r²SCAN predicts that rhombohedral Al4AgLaGe2 (space group R-3m) has an E_f of -0.36 eV atom⁻¹.
r²SCAN gives cubic La3Ge (space group Pm-3m) an E_f of -0.45 eV atom⁻¹.
r²SCAN+rVV10 gives CaSbO2I (space group P21/m) an E_f of -2.04 eV atom⁻¹.
rev-vdW-DF2 predicts that monoclinic MoNbTe4 (space group Pm) has an E_f of -0.34 eV atom⁻¹.
r²SCAN+rVV10 gives rhombohedral Al8C3N4 (space group R-3m) an E_f of -0.88 eV atom⁻¹.
rev-vdW-DF2 predicts that trigonal Al2GaPt2 (space group P-3m1) has an E_f of -0.85 eV atom⁻¹.
r²SCAN predicts that orthorhombic Cu2SiSe3 (space group Cmc21) (spin-restricted) has an E_f of -0.35 eV atom⁻¹.
r²SCAN gives Ac3AlN (space group P4/mbm) an E_f of -0.69 eV atom⁻¹.
r²SCAN+rVV10 predicts that Co2Ge3Se3 (space group R-3) has an E_f of -0.34 eV atom⁻¹.
r²SCAN predicts that Na2CuAlAs2 (space group Ibam) has an E_f of -0.56 eV atom⁻¹.
vdW-DF-cx predicts that orthorhombic Ga2Hg3Te5Cl2 (space group Amm2) has an E_f of -0.38 eV atom⁻¹.
r²SCAN predicts that cubic Ru3TiC (space group Pm-3m) has an E_f of -0.25 eV atom⁻¹.
r²SCAN+rVV10 gives trigonal W2Au3Rb7O8 (space group P-3m1) an E_f of -1.67 eV atom⁻¹.
In the lab, TiNa2O3 (phase not stated) shows a formation enthalpy of -1591.2 kJ/mol, or -2.7486 eV/atom (298 K). HSE predicts that monoclinic TiNa2O3 (space group C2/m) has an E_f of -2.50 eV atom⁻¹.
r²SCAN predicts that MgTiH4 (space group R-3m) has an E_f of -0.37 eV atom⁻¹.
r²SCAN gives cubic GaAgTl2F6 (space group Fm-3m) an E_f of -2.23 eV atom⁻¹.
Measurements on Ti3O5 (β) find a formation enthalpy of -585 kcal/mol, or -3.17 eV/atom (298 K). r²SCAN+rVV10 gives monoclinic Ti3O5 (space group C2/m) an E_f of -3.27 eV atom⁻¹.
r²SCAN+rVV10 gives orthorhombic Bi2TlRa2 (space group Immm) an E_f of -0.75 eV atom⁻¹.
r²SCAN gives hexagonal Rh6ScP4 (space group P-6) an E_f of -0.95 eV atom⁻¹.
r²SCAN+D4 predicts that orthorhombic HgAgSBr (space group Pmma) has an E_f of -0.37 eV atom⁻¹.
r²SCAN predicts that orthorhombic BeHf (space group Cmcm) has an E_f of -0.10 eV atom⁻¹.
r²SCAN gives orthorhombic HgPt2Ra2 (space group Immm) an E_f of -0.62 eV atom⁻¹.
r²SCAN gives tetragonal GaNaS2 (space group I4/mcm) an E_f of -1.09 eV atom⁻¹.
r²SCAN gives YHfN2 (space group R-3m) an E_f of -1.98 eV atom⁻¹.
r²SCAN gives cubic AlBe4Pt (space group F-43m) an E_f of -0.47 eV atom⁻¹.
r²SCAN+rVV10 predicts that Li2PtN (space group P6/mmm) has an E_f of -0.37 eV atom⁻¹.
r²SCAN predicts that rhombohedral Zn3Cd2Ir (space group R-3m) has an E_f of -0.17 eV atom⁻¹.
In experiments on PbI2 (P-3m1), the formation enthalpy is -175.48 kJ/mol (298 K). r²SCAN+rVV10 gives PbI2 (space group Pbcn) an E_f of -0.69 eV atom⁻¹.
r²SCAN+rVV10 gives monoclinic K2SeS4 (space group C2/m) an E_f of -0.71 eV atom⁻¹.
GGA-PBEsol predicts that B2 CuSc has an E_f of -0.27 eV atom⁻¹.
r²SCAN gives orthorhombic VLiCs2S4 (space group Fddd) an E_f of -1.40 eV atom⁻¹.
r²SCAN gives Zn2(BF4)As (space group P212121) an E_f of -2.10 eV atom⁻¹.